{"formula": "ordered Mg₀.₁₂₅Zn₀.₈₇₅Se", "sg": "F-43m", "case": "C interstitial, chemically ordered alloy", "xc": "r2SCAN meta-GGA", "remark": "the spin is unsure; a lower state may be missing", "local moment on the C atom (charge -1, in its PAW sphere) [μB]": 0.41}
{"formula": "alpha-AlF3", "sg": "R-3c", "case": "C on Al's site", "xc": "r2SCAN meta-GGA", "remark": "the spin is unsure", "local moment on the C atom (charge -4, in its PAW sphere) [μB]": 0.47}